Calculated properties

W3MoGeSi7 (space group Cm) by DFT (r2SCAN) → minimum first-shell coordination distance d<sub>min</sub> of Ge 2.598 angstrom, first-shell Ge bond distance (max.) 2.673 angstrom
GeSi<sub>5</sub> (space group Cm, no. 8) by DFT (r2SCAN) → minimum first-shell coordination distance d<sub>min</sub> of Ge 2.375 angstrom, first-shell Ge bond distance (max.) 2.432 angstrom
GeSi<sub>2</sub>N<sub>4</sub> (space group Pm, no. 6) by DFT (PBE) → minimum first-shell coordination distance d<sub>min</sub> of Ge 1.821 angstrom, first-shell Ge bond distance (max.) 1.866 angstrom
Ge<sub>4</sub>SSe<sub>2</sub>Te (space group Pm, no. 6) by rev-vdW-DF2 → minimum first-shell coordination distance d<sub>min</sub> of Ge 2.412 angstrom, first-shell Ge bond distance (max.) 2.618 angstrom
NiPtGeSi (space group P2<sub>1</sub>/m, no. 11) by DFT (PBE) → minimum first-shell coordination distance d<sub>min</sub> of Ge 2.383 angstrom, first-shell Ge bond distance (max.) 2.642 angstrom
GeSi3 (space group C2) by DFT (PBEsol) → minimum first-shell coordination distance d<sub>min</sub> of Ge 2.385 angstrom, first-shell Ge bond distance (max.) 2.469 angstrom
GeSiN<sub>2</sub>O (space group Cm, no. 8), (001) in-plane biaxial strain of -2.4% by DFT (PBEsol) (remark: doubtful) → minimum first-shell coordination distance d<sub>min</sub> of Ge 1.765 angstrom
Ge3SiO8 (space group C2/m) by DFT (PBEsol) → minimum first-shell coordination distance d<sub>min</sub> of Ge 1.856 angstrom, first-shell Ge bond distance (max.) 1.923 angstrom
GeSi2 (space group C2/m) by DFT (PBEsol) → minimum first-shell coordination distance d<sub>min</sub> of Ge 2.393 angstrom, first-shell Ge bond distance (max.) 2.431 angstrom
Sn<sub>3</sub>Si<sub>2</sub>GeO<sub>12</sub> (space group P2, no. 3) by DFT (PBE) → minimum first-shell coordination distance d<sub>min</sub> of Ge 1.767 angstrom, first-shell Ge bond distance (max.) 1.784 angstrom
TiZrGe<sub>4</sub>O<sub>12</sub> (space group C2, no. 5), strained +3.6% in shear between [001] and [010] by DFT (PBE) (remark: doubtful) → minimum first-shell coordination distance d<sub>min</sub> of Ge 1.760 angstrom
Sn<sub>3</sub>GeSi<sub>2</sub>N<sub>8</sub> (space group Pm, no. 6) by DFT (PBE) → minimum first-shell coordination distance d<sub>min</sub> of Ge 1.832 angstrom, first-shell Ge bond distance (max.) 1.878 angstrom
Sn<sub>2</sub>Ge<sub>2</sub>S<sub>4</sub>TeSe<sub>3</sub>, 2D sheet by DFT (PBEsol) (remark: doubtful: the k-mesh, or the interpolation on it, may be too coarse) → minimum first-shell coordination distance d<sub>min</sub> of Ge 2.473 angstrom
PtNi3GeSi3 (space group Pm) by DFT (PBEsol) → minimum first-shell coordination distance d<sub>min</sub> of Ge 2.362 angstrom, first-shell Ge bond distance (max.) 2.574 angstrom
SnGeO<sub>2</sub>, 2D sheet by DFT (PBE) (remark: doubtful) → minimum first-shell coordination distance d<sub>min</sub> of Ge 1.930 angstrom
Ge3Si3N8 (space group Pm) by DFT (PBE) → minimum first-shell coordination distance d<sub>min</sub> of Ge 1.833 angstrom, first-shell Ge bond distance (max.) 1.879 angstrom